compound, case, theory, remark, "O 1s binding energy shift in the initial-state approximation, relative to the O mean in the pristine film [eV]", "ΔEB(O 1s, initial state) with respect to the same site in the defect-free cell [eV]"
amorphous InGaZnO4, "O atom (bonded to 2 In and 1 Ga; 3.11 Å from the defect) at an O vacancy (charge +2; the missing O was bonded to 2 In and 1 Zn; nearest metals In at 2.2 Å, Ga at 2.4 Å, Zn at 2.7 Å, Ga at 3.0 Å and In at 3.0 Å)", r2SCAN, "not checked against measurements; a learned potential made the glass; without the cell's charged background, about 0.2 eV higher per unit of positive charge; with the core hole its sign may differ", 0.38, 0.13